{"compound": "single W adatom on Cu(100) with Ge in a quarter of its top layer", "method": "PBEsol", "remark": "not checked against measurements; the adatom is metastable, as it's lower once it enters or rearranges the surface; it may sink or react before it hops; functionals disagree on its spin; the added element's arrangement is assumed", "barrier for exchange with a surface atom [eV]": 0.080}